DFT results

crystal, symmetry, system, functional, remark, orientationally averaged effective hole mass (harmonic average) [m0]
Zn3Ga2Se6, No. 146, "ε_biax = +2% in the (10-10) plane, all other strains zero", DFT (PBEsol), doubtful: two programs disagree under PBEsol, 0.367
β-RbCuC2, -, -, DFT (r2SCAN), doubtful, 0.992
CsSrCaO6Cl, No. 146, -, DFT-LDA, doubtful, 4.891
Zr2N2BrI, No. 25, -, rev-vdW-DF2, doubtful, 0.441